Ti-Au-Al compound Ti3AuAl2 (Cmmm) / r2SCAN / elastic constant (C11) 174 GPa / elastic constant (C12) 115 GPa / elastic constant (C13) 95.6 GPa / elastic constant (C22) 172 GPa / elastic constant (C23) 95.1 GPa / elastic constant (C33) 195 GPa